Simulation summary

We ran r²SCAN on Sc6Rh5Ag (space group #71) and found that its ⟨V_Bader⟩(Sc) is 10.4 Å3, its ⟨V_Bader⟩(Rh) is 24.0 Å3 and its ⟨V_Bader⟩(Ag) is 22.4 Å3.